Crystal	Space group	System	Functional	Result
monoclinic Sr6Bi3IBr2	C2/m, no. 12	biaxially strained by +3% in the (001) plane	HSE	maximum first-shell Sr–neighbour separation r_max 3.599 Å; strain perpendicular to the (001) plane -3.054 %
monoclinic SrY2F8	C2/m, no. 12	-0.5% uniaxial deformation along [001]	r²SCAN	maximum first-shell Sr–neighbour separation r_max 2.842 Å; average lateral strain 0.104 %